Computed values

4H-SiC, vanadium incorporated on the Si sublattice, 4H polytype, +1 charge state, Si site with 4 C neighbors at 1.89–1.90 Å | r2SCAN (remark: such values missed their lab check) | initial-state C 1s core-level binding energy shift relative to the pristine crystal, averaged over 3 atoms at 1.9 Å from the defect center (lower value of 2 inequivalent site types at that distance) 0.72 eV | initial-state chemical shift of the carbon 1s binding energy, referenced to the perfect lattice, for the atom with the higher value of 2 distinct kinds lying 1.9 Å from the centre of the defect 0.78 eV